- ZrTi3C2 (P-3m1), neutral Ti vacancy, 36-atom cell: r2SCAN meta-GGA (remark: doubtful: the average over energy may be far from the value at the Fermi level itself, and can even change the other way) electronic density of states near the Fermi level (within about 0.4 eV) 0.762 states/eV per atom
- Ca2Pd2Cu (Immm), neutral calcium-site vacancy (V_Ca), cell size N_atoms = 30: DFT (PBEsol) electronic density of states near the Fermi level (within about 0.4 eV) 0.367 states/eV per atom
- delta′-niobium(III) nitride, substitutional silver on the niobium site (Ag_Nb), 1-in-18 replacement: r2SCAN meta-GGA electronic density of states near the Fermi level (within about 0.4 eV) 0.242 states/eV per atom
- Zr4AlC2Sb (P-6m2): MVS electronic density of states near the Fermi level (within about 0.4 eV) 0.385 states/eV per atom
- CaPd6As4 (P-6m2), substitutional zinc on the arsenic site (Zn_As) (9-fold site), 1-in-12 replacement: HSE06 hybrid DFT electronic density of states near the Fermi level (within about 0.4 eV) 0.358 states/eV per atom
- La2Rh3Zn (R-3m), neutral zinc on the rhodium site (Zn_Rh), cell size N_atoms = 24: HSE06 hybrid DFT electronic density of states near the Fermi level (within about 0.4 eV) 0.342 states/eV per atom
- Ti3Cu4Al (Pmm2), substitutional zinc on the aluminum site (Zn_Al), 1-in-4 replacement: HSE06 hybrid DFT electronic density of states near the Fermi level (within about 0.4 eV) 0.450 states/eV per atom
- RuIrNi2Al4 (R-3m), neutral aluminum on the iridium site (Al_Ir), cell size N_atoms = 32: AM05 electronic density of states near the Fermi level (within about 0.4 eV) 0.456 states/eV per atom